compound & system & theory & remark & result \\
\hline
single Sb-for-Rh substitution 0.2 Å under the mixed Al–Rh termination of RhAl(110) & off-site relaxation of Sb & BEEF-vdW on rescaled rev-vdW-DF2 geometries & the same calculation in rev-vdW-DF2 missed its lab check on pure metals & substitution energy (Sb taken from gaseous SbH3 minus 3/2 H2, Rh returned to solid Rh) -0.12 eV; segregation energy (from the like site 4.3 Å deep, negative if this site is favored) -3.76 eV \\
L12 Ni3Si & - & r2SCAN meta-GGA & not checked against measurements & Fermi surface area summed over both spins 12.7 Å⁻²; mean Fermi velocity 1.89 ×10⁵ m/s; density of states at the Fermi level 0.555 states/(eV atom) \\
alpha-Al2O3 & Co interstitial (Co_{i}), M_tot = 0 μ_B at q = -1, M_tot = 1 μ_B at q = -2 & HSE06 hybrid DFT & a lower electronic state was found; such values missed their lab check & relaxation energy (charge -1, from the geometry of charge -2) 3.24 eV \\
initially bare Si0.5Ge0.5(100), with buckled dimers (p(2×2)), after adsorbing 8.2 F per nm² & removal of one surface atom as GeF4(g), 1.23 nm² cell & HSE06//r2SCAN+rVV10 & not checked against measurements; a rebuilt layer, which a real surface needn't reach; an upper bound; one random arrangement of the alloy & removal energy (at the easiest site found, with any ligands taken from the surface) 5.80 eV \\
the reaction Ru(Me-amd)2(CO)2* → Ru(CH3NC(CH3)NCH2)(Me-amd)(CO)2* + H* on Ru/Si-terminated CsCl-type RuSi(110) & Me-amd: N,N'-dimethylacetamidinate & harmonic transition-state theory on r2SCAN+rVV10//rev-vdW-DF2 & the same calculation in rev-vdW-DF2 missed its lab check on barriers; no saddle, and the path may rise further & log10 of the forward rate constant in s⁻¹ (200 °C) 5.8; log10 of the forward rate constant in s⁻¹ (300 °C) 7.0; log10 of the forward rate constant in s⁻¹ (400 °C) 7.8; log10 of the backward rate constant in s⁻¹ (300 °C, per site at unit coverages) -5.0; log10 of the reaction probability per collision from the gas (300 °C) -2.7 \\
Ga2O3 with an amorphous structure & Ga atom (bonded to 5 O and 1 H; to 5 O without the defect; 1.74 Å from the defect) at an O vacancy holding one H (charge +1; as H on metal; the missing O was bonded to 3 Ga; nearest metals Ga at 1.7 Å, Ga at 1.9 Å, Ga at 2.1 Å, Ga at 3.3 Å and Ga at 3.4 Å) & r2SCAN meta-GGA & such values missed their lab check; a learned potential made the glass & quadrupole coupling C_Q of ⁷¹Ga -15.8 MHz; field-gradient asymmetry η 0.49 \\
otherwise clean Si(001)-(2×1) surface & band of the Si-H stretch of SiH bonded to three Si (one mode per cell) at the reacting site before the step Cl* + H* → HCl(g) (at the two atoms of one dimer (Si-Cl and Si-H)), 2.4 nm² per periodic cell & rev-vdW-DF2 & not checked against measurements & infrared intensity (per cell, field normal to the surface) 12 km/mol \\
amorphous HfO2 on amorphous InGaZn4O7 & Ga atom (bonded to 5 O at 1.84 to 2.26 Å; 1.8 Å into the amorphous InGaZn4O7 from the interface) in a stack & r2SCAN ΔSCF on HSE06 geometries & atoms' shifts narrowly missed their lab check; one small model of the interface & core-level Ga 2p binding-energy shift (relative to the mean line inside the amorphous InGaZn4O7) -0.44 eV \\
amorphous 4:2:3 indium-gallium-zinc oxide & O atom (neighbours Ga at 1.82 Å (which has 3 O), Zn at 1.93 Å (4 O), Zn at 1.93 Å (4 O); 2.76 Å from the defect) at an O vacancy (charge +1; the missing O was bonded to 1 In, 1 Ga and 1 Zn; nearest metals Ga at 1.7 Å, In at 2.3 Å, Zn at 2.4 Å, In at 2.9 Å and Zn at 3.2 Å) & LAK on r2SCAN geometries & a learned potential made the glass; it may ionize in a larger cell; this form is never the stable one in HSE06 & net s spin on the atom (in its PAW sphere) 0.007 electrons; net p spin on the atom (in its PAW sphere) 0.049 electrons \\
tetragonal (P42/nmc) HfO2 with Ca on 3.12% of the cation sites and compensating vacancies on 1.56% of the O sites & clamped to the polar phase's (111) plane at -3% biaxial strain, in its own lowest orientation, one quasi-random Hf31CaO63 cell & r2SCAN+rVV10 & the tetragonal cell is distorted, and is tetragonal only on average & effective coordination number of Ca 6.4; mean bond length of Ca 2.317 Å; effective coordination number of Hf 6.4; mean bond length of Hf 2.121 Å; effective coordination number of O 3.3; mean bond length of O 2.126 Å \\
wurtzite GaN & Al–N complex (Al_{Ga}–N_{i}), charge +1, spin 1, about Cs symmetry, nucleus: Al with 4 N at 1.85 to 1.90 Å, part of the defect, 2.69 Å from the atom with the most spin & DD-PBE0 on HSE06 geometries & - & quadrupole coupling eQVzz/h of ²⁷Al 13.4 MHz; net spin on the atom (in its Voronoi cell) 0.038 electrons \\
gas-phase dissociative ionization e⁻ + Ru(allyl)2(CO) → Ru(allyl)2 + CO⁺ + 2 e⁻ & - & ωB97M-V//ωB97X-D3(BJ) & not checked against measurements; a ground state's spin is unsure & thermochemical threshold energy at 0 K 15.91 eV \\